First-principles data

| Compound | Space group | System | Method | Result |
|---|---|---|---|---|
| Cs2RuCl5Br | I4mm | neutral V_Ru defect, 36-atom cell, μi = μi(pure element) | WC | defect formation enthalpy ΔH<sub>f</sub> 3.49 eV |
| W<sub>3</sub>MoS<sub>4</sub>Te<sub>4</sub> | - | two-dimensional structure | DFT-r2SCAN | VBM depth below vacuum 5.22 eV |
| YCuBC | #129 | (100)-oriented surface, film 8.9 angstroms in thickness | DFT-HSE06 | calculated electronic band gap 0.00 eV |
| CaLa<sub>2</sub>ZrO<sub>6</sub> | #148 | (11-20)-oriented surface, film 11.9 angstroms in thickness | r²SCAN+D3(BJ)-ATM+SOC | EA 1.52 eV |